DFT results

## bond scission of adsorbed NHNH that gives NHN* and H* on nickel (111)
optB88-vdW//rev-vdW-DF2 results
remark: the same calculation in rev-vdW-DF2 missed its lab check
barrier height from the adsorbed reactant to the transition state: 1.06 eV
saddle-point energy with respect to the gaseous reactant: -0.81 eV